Calculated properties

disilicon dinitride oxide (Si₂ON₂) (#36), point defect Se(O) by DD-RSH-CAM (remark: the carriers may be the host's own; a charge may not be stable; the host's gap may be too wide) → transition level above valence band (+2/+1) 0.75 eV, transition level below conduction band (+2/+1) 7.36 eV
alpha-AlF3 (R-3c), Co on Al's site by r²SCAN with HSE06 band edges (remark: this method missed its lab check on levels) → zero phonon line (electron capture at charge 0) 5.35 eV, relaxation energy (electron capture at charge 0) 1.41 eV, mean phonon energy (electron capture at charge 0) 85 meV, lower bound on the Huang Rhys factor (electron capture at charge 0) 16.6, classical barrier to nonradiative capture (electron capture at charge 0) 2.75 eV, emission width at 300 K (electron capture at charge 0) 0.85 eV
ruthenium monosilicide (RuSi) (#221), point defect Siᵢ, in an open site, not as a dumbbell, lowest such form found by PBEsol + dilute-defect thermodynamics with r²SCAN vibrations (remark: not checked against measurements) → log10 of the equilibrium concentration per lattice site at 400 °C (stoichiometric crystal) -43.5, log10 of the equilibrium concentration per lattice site at 400 °C (0.2 at.% excess Ru) -46.7, log10 of the equilibrium concentration per lattice site at 400 °C (0.2 at.% excess Si) -40.2
neutral Na atom interacting with a neutral Sr atom in vacuum, lowest electronic state found, relative to the separate atoms by scalar-relativistic ωB97M-V (remark: not checked against measurements) → interaction energy (0.5 Å apart) 882.0 eV, interaction energy (0.6 Å apart) 511.7 eV, interaction energy (0.7 Å apart) 300.7 eV, interaction energy (0.8 Å apart) 186.1 eV, interaction energy (0.9 Å apart) 121.9 eV, interaction energy (1 Å apart) 83.86 eV
NaCl-type Al₀.₇₅Sc₀.₂₅N with O substituting 6.25% of the anions, charge-balanced by vacancies on 2.08% of the cation sites, stress-free, one quasi-random Al35Sc12N45O3 cell by r²SCAN+rVV10 (remark: not checked against measurements) → lattice constant a 4.166 Å
the aqueous equilibrium [MoO(H2O)5]²⁺ ⇌ [Mo(OH)3(H2O)3]⁺ + H⁺ by PBE0-D3(BJ)/SMD//B3LYP-D4 with no outer waters and a literature proton hydration energy (remark: the same calculation in ωB97M-V/SMD missed its lab check; the method's mean absolute error on like measurements is 4.1 log units) → pKa at 25 °C -0.8
gaseous MoCl(CO)4, name: tetracarbonylchloromolybdenum by r²SCAN-D4//ωB97X-D3(BJ) (remark: not checked against measurements) → vertical ionization energy 8.51 eV, vertical electron affinity 3.17 eV, adiabatic electron affinity 3.59 eV, anion vertical detachment energy 3.83 eV
single W atom on suspended single-layer 1H-WSe₂ with one V_Se in the top face, where it lands from below by r²SCAN+rVV10 (remark: this method missed its lab check) → height above the sheet's mid-plane -3.27 Å
rutile-type TiO₂ with 2 Sn substituted for Ti per 8 formula units, one quasi-random cell, stress-free, space group P1, the ideal rutile cell's axes a ≤ b by DFT-LDA (remark: not checked against measurements) → lattice constant a 4.600 Å, lattice constant b 4.600 Å, lattice constant c 2.990 Å, volume per formula unit 31.63 Å³
the third transition state in the aqueous cleavage of the Si-O bond of SiF2-O in the ring SiF2O(SiH2O)4 (a cluster model of SiO2) by water, 3 further explicit waters, in pure water, associative path; at this point: H transfer by ωB97M-V/SMD//B3LYP-D4 → Si-O Wiberg bond order (bond to the leaving group) 0.44, intrinsic atomic orbital charge on the central Si 1.97 e, intrinsic atomic orbital charge on the leaving O -0.90 e
W_Se in free-standing monolayer Janus 2H-WSSe by r²SCAN+rVV10 with spin–orbit coupling (remark: such values missed their lab check) → transition level above valence band (0/-1) 1.47 eV, transition level below conduction band (0/-1) 0.11 eV, transition level relative to the vacuum level (0/-1) -3.96 eV
gas-phase dissociative ionization e⁻ + TiCl4(SMe2) → TiCl3(SMe2)⁺ + Cl + 2 e⁻ by ωB97M-V//ωB97X-D3(BJ) (remark: not checked against measurements) → thermochemical threshold energy at 0 K 10.45 eV
elemental silicon-I, In(Si)–Feᵢ, charge +1, spin 2, about Cs symmetry, nucleus: Si with 4 Si at 2.35 to 2.40 Å and 1 Fe at 2.74 Å, 2.74 Å from the atom with the most spin, mean of 2 alike by PBEsol on HSE06 geometries (remark: another electronic state than HSE06's; not a gapped ground state in this method; the isotropic part lacks core polarization) → isotropic ²⁹Si hyperfine coupling a -3.45 MHz, axial ²⁹Si hyperfine coupling b (A∥ = a + 2b) -0.75 MHz
gaseous CoH, name: cobalt monohydride by B2GP-PLYP-D3(BJ)//ωB97X-D3(BJ) (remark: not checked against measurements; spin-contaminated; an electronic state is unsure; a ground state's spin is unsure) → adiabatic electron affinity 0.70 eV
NiRhP (P-62m), r2SCAN structure by LAK → mean Fermi velocity 3.41 ×10⁵ m/s
4H-carborundum (#186), point defect Ruᵢ, 4H polytype, charge -2, atom: Si with 4 C at 1.87 to 2.00 Å and 1 Ru at 2.28 Å, 2.3 Å from the defect by HSE06 ΔSCF on r²SCAN geometries (remark: such values missed their lab check; the frozen core may make Si's shifts 10 to 20% too large) → core-level Si 2p binding-energy shift (relative to the same site in the perfect crystal) -1.09 eV, core-level Si 2p binding-energy shift (relative to the mean over Si's sites in the perfect crystal) -1.07 eV